First-principles data

HSE06 run on baddeleyite-type hafnium(IV) oxide, F replacing O adjacent to La replacing Hf, charge -1, spin 1/2, on the O site with 3 Hf at a mean 2.08 Å, about C1 symmetry, nucleus: Hf with 7 O at 2.05 to 2.23 Å, 3.36 Å from the atom with the most spin (remark: hardly checked against measurements for such a metal; this charge is never the stable one; the orbital term is left out, and may be large; the isotropic part lacks core polarization) finished: principal ¹⁷⁷Hf hyperfine value (smallest in size) = 16.2 MHz, principal ¹⁷⁷Hf hyperfine value (middle in size) = 18.7 MHz, principal ¹⁷⁷Hf hyperfine value (largest in size) = 19.1 MHz
HSE06 run on ordered Hf0.5Zr0.5O2 [Pc], Y replacing Zr, polar orthorhombic phase, Hf and Zr in alternate (001) planes, charge 0, spin 1/2, about C1 symmetry, nucleus: Hf with 7 O at 2.05 to 2.21 Å, 2.16 Å from the atom with the most spin (remark: a lower, rearranged state exists; the isotropic part lacks core polarization) finished: principal ¹⁷⁷Hf hyperfine value (smallest in size) = -19.3 MHz, principal ¹⁷⁷Hf hyperfine value (middle in size) = -20.7 MHz, principal ¹⁷⁷Hf hyperfine value (largest in size) = -22.0 MHz